First-principles data

| Compound | System | Theory | Remark | Result |
|---|---|---|---|---|
| Mg in place of one Sc atom 0.2 Å below the Al/Sc-terminated Al3Sc(111) surface | - | RPBE on rescaled rev-vdW-DF2 geometries | the same calculation in rev-vdW-DF2 missed its lab check on pure metals | E_f(Mg_Sc) with respect to solid Mg and Sc 1.33 eV; segregation energy relative to the equivalent site 4.9 Å below the surface (negative if this site is favored) -0.70 eV |
| one S atom filling a single Rh vacancy 2.3 Å beneath the Al/Rh-terminated (110) facet of RhAl | S relaxes off the site | r2SCAN+rVV10 on rescaled rev-vdW-DF2 geometries | the same calculation in rev-vdW-DF2 missed its lab check on pure metals | energy to replace one rhodium atom with sulfur, using gaseous H2S minus H2 as the source and solid rhodium as the sink 3.21 eV; segregation energy relative to the equivalent site 4.3 Å below the surface (negative if this site is favored) -0.97 eV |
| I in place of one Co atom 1.9 Å below the ferromagnetic Co(0001) surface | - | r2SCAN+rVV10 on rescaled rev-vdW-DF2 geometries | the same calculation in rev-vdW-DF2 missed its lab check on pure metals | E_sub (I from HI(g) − ½ H2(g), Co to FM bulk Co) 3.54 eV; segregation energy relative to the equivalent site 4.0 Å below the surface (negative if this site is favored) 0.27 eV |
| Ga substituting for one Ru atom in the first layer of the Ru(0001) surface | - | RPBE on rescaled rev-vdW-DF2 geometries | the same calculation in rev-vdW-DF2 missed its lab check on pure metals | ΔE_sub (Ga from GaH3(g) − 3/2 H2(g), Ru to Ru(s)) -2.60 eV; segregation energy relative to the equivalent site 4.2 Å below the surface (negative if this site is favored) -1.41 eV |
| Si-terminated (112) slab of tetragonal WSi2 with In substituted at one Si site 4.4 Å below the surface | - | rev-vdW-DF2 | this method missed its lab check on pure metals | ΔE_sub (In from InH3(g) − 3/2 H2(g), Si to Si(s)) 0.24 eV |
| one Al atom filling a single Ti vacancy 0.2 Å beneath the Si/Ti-terminated (0001) facet of Ti5Si3 | - | rev-vdW-DF2 | this method missed its lab check on pure metals | E_f(Al_Ti) with respect to solid Al and Ti 0.09 eV |
| Pt substituting for one Mo atom at a depth of 0.7 Å in Mo(111) | - | rev-vdW-DF2 | this method missed its lab check on pure metals | E_f(Pt_Mo) with respect to solid Pt and Mo -0.57 eV; segregation energy relative to the equivalent site 5.2 Å below the surface (negative if this site is favored) -1.06 eV |
| Br in place of one Si atom 0.4 Å below the Si-terminated TaSi2(10-12) surface | Br relaxes off the site | rev-vdW-DF2 | this method missed its lab check on pure metals | E_sub (Br from HBr(g) − ½H2(g), Si to Si(s)) -1.24 eV; segregation energy relative to the equivalent site 4.2 Å below the surface (negative if this site is favored) -4.46 eV |
| B substituting for one Ti atom in the first layer of the Ti(0001) surface | - | RPBE on rescaled rev-vdW-DF2 geometries | the same calculation in rev-vdW-DF2 missed its lab check on pure metals; magnetic, but relaxed without spin | ΔE_sub (B from BH3(g) − 3/2 H2(g), Ti to Ti(s)) -0.76 eV; segregation energy relative to the equivalent site 4.5 Å below the surface (negative if this site is favored) -0.62 eV |
| Sn in place of one Ru atom 0.2 Å below the Ru/Si-terminated CsCl-type RuSi(110) surface | Sn relaxes off the site | RPBE on rescaled rev-vdW-DF2 geometries | the same calculation in rev-vdW-DF2 missed its lab check on pure metals | substitution energy E_sub (Sn from solid α-Sn, Ru to solid Ru) 1.35 eV; segregation energy relative to the equivalent site 4.2 Å below the surface (negative if this site is favored) -3.51 eV |
| single Pt_Si defect 4.4 Å beneath the Si-terminated (111) surface of C54-TiSi2 | axes a < b < c | rev-vdW-DF2 | this method missed its lab check on pure metals; the clean surface is partly reconstructed | E_f(Pt_Si) with respect to solid Pt and Si 0.32 eV |
| substitutional Sb at the Nb site 4.1 Å below the Si-terminated NbSi2(10-12) surface | - | rev-vdW-DF2 | this method missed its lab check on pure metals; metastable, as a structure with a displaced host atom lies lower | ΔE_sub (Sb from SbH3(g) − 3/2 H2(g), Nb to Nb(s)) 3.46 eV |
| one P atom filling a single Si vacancy 1.9 Å beneath the Co/Si-terminated (110) facet of CoSi2 | - | r2SCAN+rVV10 on rescaled rev-vdW-DF2 geometries | the same calculation in rev-vdW-DF2 missed its lab check on pure metals | ΔE_sub (P from PH3(g) − 3/2 H2(g), Si to Si(s)) -0.04 eV; segregation energy relative to the equivalent site 3.8 Å below the surface (negative if this site is favored) 0.08 eV |
| tungsten substituted for one titanium atom lying 1.3 Å beneath the aluminum-terminated (110) surface of gamma TiAl | indices of the four-atom cell | rev-vdW-DF2 | this method missed its lab check on pure metals | E_f(W_Ti) with respect to solid W and Ti 0.73 eV; segregation energy relative to the equivalent site 4.2 Å below the surface (negative if this site is favored) 0.06 eV |
| Sb in place of one Pt atom 1.0 Å below the Si-terminated PtSi(011) surface | axes b < a < c, Sb relaxes off the site | r2SCAN+rVV10 on rescaled rev-vdW-DF2 geometries | the same calculation in rev-vdW-DF2 missed its lab check on pure metals | ΔE_sub (Sb from SbH3(g) − 3/2 H2(g), Pt to Pt(s)) -0.02 eV |
| S substituting for one Rh atom in the first layer of the Rh(110) surface | - | BEEF-vdW on rescaled rev-vdW-DF2 geometries | the same calculation in rev-vdW-DF2 missed its lab check on pure metals | energy to replace one rhodium atom with sulfur, using gaseous H2S minus H2 as the source and solid rhodium as the sink -1.38 eV; segregation energy relative to the equivalent site 5.2 Å below the surface (negative if this site is favored) -2.31 eV |
| δ-Ni2Si(100) slab in which one Si atom 3.1 Å below the Ni-terminated surface is replaced by Br | axes b < a < c | BEEF-vdW on rescaled rev-vdW-DF2 geometries | the same calculation in rev-vdW-DF2 missed its lab check on pure metals; the clean slab may be magnetic | E_sub (Br from HBr(g) − ½H2(g), Si to Si(s)) 4.35 eV |
| substitutional Ta at the Mo site 2.4 Å below the Si-terminated Mo3Si(110) surface | - | RPBE on rescaled rev-vdW-DF2 geometries | the same calculation in rev-vdW-DF2 missed its lab check on pure metals | E_f(Ta_Mo) with respect to solid Ta and Mo -0.07 eV; segregation energy relative to the equivalent site 4.1 Å below the surface (negative if this site is favored) 0.08 eV |
| As in place of one Si atom 3.0 Å below the Co/Si-terminated CoSi(100) surface | - | RPBE on rescaled rev-vdW-DF2 geometries | the same calculation in rev-vdW-DF2 missed its lab check on pure metals; the clean slab may be magnetic | ΔE_sub (As from AsH3(g) − 3/2 H2(g), Si to Si(s)) 1.00 eV |
| N in place of one Si atom 2.7 Å below the Si-terminated IrSi(011) surface | axes b < a < c, N relaxes off the site | rev-vdW-DF2 | this method missed its lab check on pure metals | ΔE_sub (N from NH3(g) − 3/2 H2(g), Si to Si(s)) 4.31 eV; segregation energy relative to the equivalent site 4.5 Å below the surface (negative if this site is favored) -0.78 eV |
| substitutional Ge at the Ru site 4.3 Å below the Al-terminated RuAl(100) surface | - | r2SCAN+rVV10 on rescaled rev-vdW-DF2 geometries | the same calculation in rev-vdW-DF2 missed its lab check on pure metals | E_f(Ge_Ru) with respect to solid Ge and Ru 0.80 eV |
| In substituting for one Ir atom at a depth of 3.8 Å in Ir(100) | - | rev-vdW-DF2 | this method missed its lab check on pure metals; the real surface reconstructs, unlike this one | ΔE_sub (In from InH3(g) − 3/2 H2(g), Ir to Ir(s)) -1.43 eV |
| Ti in place of one Ni atom 0.5 Å below the Ni/Si-terminated NiSi(111) surface | axes b < a < c, Ti relaxes off the site | RPBE on rescaled rev-vdW-DF2 geometries | the same calculation in rev-vdW-DF2 missed its lab check on pure metals; a host atom moved far off its site; metastable, as a structure with a displaced host atom lies lower | substitution energy ΔE_sub (Ti source: solid Ti, Ni sink: bulk ferromagnetic Ni) 0.26 eV; segregation energy relative to the equivalent site 4.0 Å below the surface (negative if this site is favored) -0.83 eV |
| Sn substituting for one Pd atom at a depth of 1.9 Å in Pd(100) | - | rev-vdW-DF2 | this method missed its lab check on pure metals | substitution energy E_sub (Sn from solid α-Sn, Pd to solid Pd) -2.33 eV; segregation energy relative to the equivalent site 3.9 Å below the surface (negative if this site is favored) -0.10 eV |
| Si-terminated (112) slab of tetragonal MoSi2 with Hf substituted at one Si site 2.5 Å below the surface | - | rev-vdW-DF2 | this method missed its lab check on pure metals | E_f(Hf_Si) with respect to solid Hf and Si 0.84 eV; segregation energy relative to the equivalent site 4.4 Å below the surface (negative if this site is favored) -0.23 eV |
| F substituting for one W atom at a depth of 4.6 Å in W(100) | F relaxes off the site | r2SCAN+rVV10 on rescaled rev-vdW-DF2 geometries | the same calculation in rev-vdW-DF2 missed its lab check on pure metals | E_sub (F from HF(g) − ½H2(g), W to W(s)) 5.20 eV |
| B in place of one Al atom 1.1 Å below the Al-terminated Al3Ta(110) surface | - | rev-vdW-DF2 | this method missed its lab check on pure metals | ΔE_sub (B from BH3(g) − 3/2 H2(g), Al to Al(s)) 0.97 eV; segregation energy relative to the equivalent site 4.0 Å below the surface (negative if this site is favored) 0.66 eV |
| F substituting for one Pt atom at a depth of 4.6 Å in Pt(111) | - | BEEF-vdW on rescaled rev-vdW-DF2 geometries | the same calculation in rev-vdW-DF2 missed its lab check on pure metals | E_sub (F from HF(g) − ½H2(g), Pt to Pt(s)) 2.90 eV |
| substitutional As at the Ni site 1.4 Å below the Al-terminated NiAl(100) surface | - | rev-vdW-DF2 | this method missed its lab check on pure metals; the clean slab may be magnetic; metastable, as the impurity lies over 1 eV lower away from the site | substitution energy of As for Ni (As referenced to gas-phase AsH3 minus 3/2 H2, Ni to ferromagnetic bulk Ni) 1.55 eV |
| Pt substituting for one Cu atom in the first layer of the Cu(110) surface | - | rev-vdW-DF2 | this method missed its lab check on pure metals | E_f(Pt_Cu) with respect to solid Pt and Cu -0.19 eV; segregation energy relative to the equivalent site 3.7 Å below the surface (negative if this site is favored) 0.38 eV |
| Mo on W's site in amorphous WSi2 | mean over sites | PBEsol on r2SCAN geometries | not checked against measurements; a learned potential made the glass | site-substitution energy against elemental bulk Mo and W -0.45 eV |
| IrAl(110) slab with one Ni atom substituted at the Al site 4.4 Å below its Al/Ir-terminated surface | - | BEEF-vdW on rescaled rev-vdW-DF2 geometries | the same calculation in rev-vdW-DF2 missed its lab check on pure metals | E_sub (Ni replacing Al, vs. solid Al and FM solid Ni) 2.26 eV |